Calculated properties

Formula, System, Functional, Remark, Ionization energy [eV]
InGaTe2, sheet, PW91, -, 5.40
BiSb3Se2Te4, sheet, PBE+D3(BJ), -, 5.05
VReS4, sheet, PBEsol, -, 5.72
ordered In0.75Ga0.25Te0.5Se0.5, sheet, LDA, doubtful, 5.76
Pb2SSe, sheet, LDA, doubtful, 4.61
ScAsSe2Te, "sheet, on the lattice of ScSbSe2Te", revPBE, doubtful, 4.95
BiSbSTe2, sheet, PBE, doubtful, 5.27
SnSSe, sheet, PBE, doubtful, 6.12
ordered W0.5Mo0.5S2, sheet, HSE06@PBE, -, 6.00
TiS2, sheet, PBE, -, 5.78
Bi2S3, sheet, PBE0@PBE, -, 7.17
In2SeS, "sheet, +2.4% biaxial strain in its plane", PBE, doubtful, 6.27
SnS2, sheet, PBE, -, 6.82
La2OSe2, sheet, PBE, -, 4.70
V2O5, "sheet, +1.5% uniaxial strain along a shortest lattice vector", PBE, -, 8.76
GaSe, sheet, PBEsol, -, 5.85
Sc2SeTe2, "sheet, +3% uniaxial strain in its plane, at right angles to a shortest lattice vector, other dimensions held", r2SCAN, -, 5.75
Ga3Se2S, sheet, HSE06@PBE, -, 6.43
ordered Hf0.8Zr0.2S2, sheet, LAK, -, 6.74
MoS2, sheet, HSE06, -, 6.36
BiAsSeTe2, "sheet, on the lattice of BiSbSeTe2", LDA, -, 5.40
SnSe, sheet, LDA, -, 4.76
ordered InTe0.5Se0.5, "sheet, +1.5% biaxial strain in its plane", LDA, doubtful, 5.93
In6TeSe3S2, sheet, BLYP+D3, doubtful, 5.71
Sn2SSe, "sheet, +2.4% uniaxial strain along a shortest lattice vector, other dimensions held", HSE06@PBE, -, 4.60
PbSn3O4, sheet, r2SCAN, doubtful, 4.97
CdSe, sheet, HSE06@PBE, -, 5.51
HfSeTe, "sheet, +3.6% biaxial strain in its plane", optB88-vdW, -, 5.26
CaCl2, "sheet, -3% uniaxial strain in its plane, at right angles to a shortest lattice vector", HSE06@PBE, -, 9.23
CdPbO2, "sheet, +2% biaxial strain in its plane", HSE03, -, 4.51
Sb2S3, "sheet, +0.8% biaxial strain in its plane", PBE, -, 5.70
W3S4Se2, "sheet, -3% uniaxial strain along a shortest lattice vector", PBE, doubtful, 5.09